Simulation summary

HSE06 gives BaCN2 in I4/mcm a calculated E_g of 3.8 eV.

HSE06 predicts that Ag7 Bi1 C32 N24 in Cm has a calculated E_g of 1.5 eV.

r²SCAN+rVV10 gives Cl2 Cs3 I1 in P4/mmm a calculated E_g of 4.3 eV.

HSE06 gives Be13 Na1 Se15 Y1 in P-6c2 a calculated E_g of 1.3 eV.

HSE06 predicts that thortveitite-type In2Ge2O7 in C2/m has a calculated E_g of 3.9 eV. In experiments on it, the band gap is 4.43 eV.

r²SCAN+rVV10 predicts that Cs1 N8 Sc3 Zr4 in R-3m has a calculated E_g of 0.0 eV.

r²SCAN+U+rVV10 predicts that Cu2O in C2/m has a calculated E_g of 0.9 eV. As measured, Cu2O (Pn-3m) has a band gap of 2.1 eV (298 K).

r²SCANh predicts that Ca4SiTe2 in I-42d has a calculated E_g of 1.8 eV.

HSE06 predicts that Be4 Cd1 Se8 Zn3 in P-42m has a calculated E_g of 3.2 eV.

HSE06 predicts that Hf1 Pt3 Sb2 Sc2 Sn1 in P-4m2 has a calculated E_g of 1.0 eV.

G0W0 with spin-orbit coupling gives Ba2 O6 Pb1 Ti1 in R-3m a calculated E_g of 2.4 eV.

HSE06 predicts that As2 Na3 O14 Sb3 in P21/c has a calculated E_g of 3.6 eV.